First-principles data

| compound | symmetry | system | theory | remark | lowest formation energy of an AB + BA antisite defect pair [eV] |
|---|---|---|---|---|---|
| Sr3Bi2Se6 | C2/m | elements: metals | r2SCAN meta-GGA | - | -0.11 |
| SrLaAl₄ | No. 216 | - | r2SCAN meta-GGA | - | -0.25 |
| LiMg6GaO8 | Fm-3m | elements: metals | r2SCAN meta-GGA | - | 0.42 |
| NbCuSi | No. 129 | - | r2SCAN meta-GGA | - | 2.14 |
| KAg2SbS4 | P3221 | - | r2SCAN+rVV10 | - | 1.11 |
| MnFe14Ga | Pm-3m | elements: metals | r2SCAN meta-GGA | - | -0.14 |
| lanthanum monogermanide | No. 62 | - | r2SCAN meta-GGA | another defect is cheaper | 4.86 |
| C54 TiSi2 | Fddd | elements: metals | r2SCAN meta-GGA | - | 4.03 |
| La6Rh3Au | Amm2 | elements: metals | r2SCAN meta-GGA | - | -0.07 |
| dihafnium silicide | No. 140 | - | r2SCAN meta-GGA | - | 4.97 |
| CuZn2InS4 | I-4 | elements: metals | r2SCAN meta-GGA | - | 0.27 |
| Hg₄BeSe₅ | No. 82 | - | HSE06 hybrid DFT | - | 0.38 |
| Pt₂InSe₃ | No. 164 | - | r2SCAN meta-GGA | - | 0.65 |
| La₆BiSe₃ | No. 11 | - | r2SCAN meta-GGA | another defect is cheaper | 3.22 |
| GeTe₃ | No. 25 | - | r2SCAN+rVV10 | - | 0.42 |
| Y2MgCu2 | P4/mbm | - | r2SCAN meta-GGA | - | 0.93 |
| Ag₃Hg₂In₃Te₈ | No. 81 | - | r2SCAN+rVV10 | - | 0.14 |
| NaBiTe₂ | No. 166 | - | r2SCAN meta-GGA | - | 0.77 |
| Fe₆Ge₂B | No. 189 | - | r2SCAN meta-GGA | - | 1.43 |
| Y₂Ir₂Al | No. 71 | - | r2SCAN meta-GGA | - | 2.04 |
| ZrFe₃Ge₂ | No. 194 | - | r2SCAN meta-GGA | - | 1.88 |
| Zr₃Ti₂Ga₃ | No. 193 | - | r2SCAN meta-GGA | - | 0.52 |
| GdPd | Pm-3m | - | r2SCAN meta-GGA | - | 2.33 |
| Ba₂GeSe₄ | No. 40 | - | r2SCAN+rVV10 | - | 2.91 |